DFT results

- untwisted double-layer WS2 with staggered AbA BcB stacking order, atomic planes listed from the bottom, A/B/C for anions and a/b/c for cations: HSE06 on r2SCAN+rVV10 geometries (remark: not checked against measurements) splitting between the two highest valence bands at K 54 meV, average electrostatic potential at the top-layer atoms relative to the bottom-layer atoms -47.3 mV